At the r²SCAN+rVV10 level, the (011) surface of monoclinic ZnNiP$_2$S$_6$ in C2 shows a surface energy of 0.35 J/m2.

According to DFT-r2SCAN, rhombohedral Zr$_{11}$Sn$_2$N$_{10}$ in R$\bar{3}$m has a shear modulus of 125 GPa and a Young's modulus of 309 GPa.